compound; symmetry; functional; result
tetragonal Ta2MoO6; P42/mnm; r²SCAN; "density 8.63 g/cm³; cohesive energy 6.91 eV/atom"
monoclinic Er2HfS5; C2/m; r²SCAN; "density 5.57 g/cm³; energy above competing phases 33 meV/atom"
trigonal BaCu2SnTe2Se2; P3121; r2SCAN+rVV10; "density 5.71 g/cm³; energy above competing phases 53 meV/atom; cohesive energy 3.78 eV/atom"
monoclinic NaCaTi3NbV2Co6Sb8; Pm; r²SCAN; "density 6.80 g/cm³; cohesive energy 4.21 eV/atom; states at Fermi level 0.09 per eV per atom"
rhombohedral Mg2AlVO6; R3; r²SCAN; "density 3.85 g/cm³; energy above competing phases 82 meV/atom; cohesive energy 5.78 eV/atom"
orthorhombic PF3 (phosphorus trifluoride); Pnma; r2SCAN+rVV10; "density 2.22 g/cm³; energy above competing phases 46 meV/atom; cohesive energy 4.05 eV/atom"
hexagonal Ta2OsAl3; P63/mmc; PBEsol; "density 11.54 g/cm³; energy above competing phases 5 meV/atom; states at Fermi level 0.55 per eV per atom"
Y2CrO6; P42/nnm; r²SCAN; "density 4.45 g/cm³; cohesive energy 6.20 eV/atom"